Calculated properties

| crystal | symmetry | case | theory | remark | result | observed |
|---|---|---|---|---|---|---|
| TiFe2BaO6 | R3 | ε_[0001] = +1%, uniaxial | SCAN | doubtful | me* 4.78 m_e | - |
| Mo3WS8 | Pmm2 | - | GFN1-xTB (tight binding) | doubtful: it relaxed to a cell whose proportions differ from the given one's by over 8% | mean atomic volume 17.6 Å3/atom | - |
| VNbZnCdO7 | P1 | (001)-plane biaxial strain: -1% | DFT (PBE) | - | longest Nb–neighbour distance in the first coordination sphere 1.944 Å; εzz (z normal to the (001) plane) 1.089 % | - |
| MoWO6 | Cmm2 | ε_[001] = +3%, uniaxial | WC | - | computed energy band gap 0.82 eV | - |
| LaAgBiSb | P4/nmm | - | DFT (PBE) | - | elastic constant C33 67.58 GPa; elastic constant C44 31.82 GPa | - |
| B2 CoFe | Pm-3m | - | DFT (PBEsol) | - | net magnetic moment μ 2.26 μB/atom | saturation moment per atom 2.35 μB (CsCl type (B2), atomically ordered) |
| HfSSe | P2/m | +1% uniaxial deformation along [001], cell otherwise fixed | PET-OMat-S+D3(BJ) (machine-learned potential) | without LO-TO splitting | top zone-centre optical mode 314 cm-1 | - |
| AlZrHf2 | Pmm2 | (010)-plane biaxial strain: +0.8% | DFT (PBEsol) | - | near-Fermi-level density of states (DOS, window half-width ≈ 0.2 eV) 0.887 states/eV per atom; ⟨vF⟩ 2.674 10⁵ m/s; E_strained − E_unstrained 1.174 meV/atom; mean in-plane normal stress in the tension-positive convention 1.315 GPa | - |